Calculated properties

formula & space group & method & remark & formation energy [eV/atom] \\
\hline
Bi$_{2}$Sn$_{2}$STe$_{4}$ & P-3m1 & r²SCAN-L & doubtful: it includes the strain energy of another functional's geometry & -0.3 \\